{"formula": "Tl2Ag2SnTe4", "sg": "Ibam, no. 72", "xc": "r2SCAN+rVV10", "density [g/cm³]": 7.31, "energy above competing phases [meV/atom]": 30, "cohesive energy [eV/atom]": 2.93, "states at Fermi level [per eV per atom]": 0.06}
{"formula": "Be3P2", "sg": "P4_2/nmc, no. 137", "xc": "r²SCAN", "density [g/cm³]": 2.24, "energy above competing phases [meV/atom]": -91, "cohesive energy [eV/atom]": 3.97, "measured": "Be3P2 (α, Ia-3): density 2.25 g/cm³"}
{"formula": "RbAu2Se2", "sg": "C2/m, no. 12", "xc": "r2SCAN+rVV10", "density [g/cm³]": 7.68, "energy above competing phases [meV/atom]": 94, "cohesive energy [eV/atom]": 3.23}
{"formula": "RbPaSe3", "sg": "Pm-3m, no. 221", "xc": "r2SCAN+rVV10", "density [g/cm³]": 5.60, "energy above competing phases [meV/atom]": -21, "cohesive energy [eV/atom]": 4.71}
{"formula": "Cs3Cd2F7", "sg": "I4/mmm, no. 139", "xc": "r2SCAN+rVV10", "density [g/cm³]": 5.41, "energy above competing phases [meV/atom]": 0, "cohesive energy [eV/atom]": 3.74}
{"formula": "ordered ZrCd0.5Zn0.5", "sg": "Fm-3m, no. 225", "xc": "r²SCAN", "density [g/cm³]": 7.47, "energy above competing phases [meV/atom]": 46, "cohesive energy [eV/atom]": 3.66, "states at Fermi level [per eV per atom]": 0.16}
{"formula": "AgLa2MnO6", "sg": "P2_1/c, no. 14", "xc": "GGA-PBE", "density [g/cm³]": 6.72, "energy above competing phases [meV/atom]": 83, "cohesive energy [eV/atom]": 5.62}
{"formula": "KNiSnO4", "sg": "C2/m, no. 12", "xc": "r²SCAN", "density [g/cm³]": 4.62, "energy above competing phases [meV/atom]": 41, "cohesive energy [eV/atom]": 4.44}
{"formula": "CoCuAl6", "sg": "Pmc2_1, no. 26", "xc": "r²SCAN", "density [g/cm³]": 4.04, "cohesive energy [eV/atom]": 4.00, "states at Fermi level [per eV per atom]": 0.275}
{"formula": "Mn4F11", "sg": "P-1, no. 2", "xc": "r2SCAN+U", "density [g/cm³]": 3.68}
{"formula": "CsGaSe2", "sg": "C2/c, no. 15", "xc": "r²SCAN", "density [g/cm³]": 4.28, "energy above competing phases [meV/atom]": 13, "cohesive energy [eV/atom]": 3.31}
{"formula": "Ba3Ce4O9", "sg": "R3, no. 146", "xc": "r²SCAN", "density [g/cm³]": 6.11, "energy above competing phases [meV/atom]": 45, "cohesive energy [eV/atom]": 6.28, "states at Fermi level [per eV per atom]": 0.39}